GLLB-SC run on GaB2P3 (Cmc2_1), (100)-plane biaxial strain: +1.2% finished: calculated direct gap Eg,dir = 0.897 eV
HSE06 run on Ga3PAs2 (Imm2) finished: calculated direct gap Eg,dir = 2.112 eV
r2SCAN0 run on Ge5Si (Imm2), +0.5% biaxial strain in the (001) plane finished: calculated direct gap Eg,dir = 2.010 eV
PBE run on PbCsCl3 (I4/mcm), lattice fixed to that of CsPbBr3 finished: calculated direct gap Eg,dir = 2.542 eV
PBE+D3(BJ) run on SiSe2 (Ibam), on the lattice of SiS2 finished: calculated direct gap Eg,dir = 1.559 eV
PBE0 run on rhombohedral GeTe finished: calculated direct gap Eg,dir = 1.216 eV
PBEsol run on ordered In0.5Al0.5Sb (R3m) finished: calculated direct gap Eg,dir = 0.401 eV
PBE0@PBE run on Ga6PAs5 (P3m1), -2.4% biaxial strain in the (10-10) plane finished: calculated direct gap Eg,dir = 1.792 eV
PBE run on Bi5Sb3S12 (Pm) finished: calculated direct gap Eg,dir = 1.356 eV
PBEsol run on YGaBN3 (P3m1) finished: calculated direct gap Eg,dir = 1.310 eV
HSE06@PBE run on Hf2PbSrO6 (P4/mmm) finished: calculated direct gap Eg,dir = 4.563 eV
HSE06@PBE run on GaRbF4 (I-4m2) finished: calculated direct gap Eg,dir = 8.007 eV